{"compound": "Cd1 Pb2 Se3", "space_group": "No. 71", "method": "GGA-PBE", "remark": "doubtful: the gap is so narrow that the bands may be inverted", "hole mass (harmonic mean over directions) [m_e]": 0.237}
{"compound": "C1 Ge1 Si2", "space_group": "No. 115", "system": "+2% biaxial strain in the (001) plane", "method": "LDA (VWN)", "density of states within about 0.2 eV of the Fermi level [states/eV per atom]": 0.149}